Task: estimate the PBEsol result for Mn3Ge (P63/mmc) (at 16 GPa).
Answer: change in volume -6.350 %

Q: What does r2SCAN give for WHfCSi (R3m) (P = 20 GPa)?
A: The change in volume is -8.003 %.

Task: estimate the r2SCAN result for ordered Zr0.5Ti0.5Ir2Cu (P4/mmm) (P = 4 GPa).
Answer: change in volume -1.553 %

Task: estimate the rVV10 result for C22H18O2 (P-1) (at 3 GPa).
Answer: change in volume -12.79 %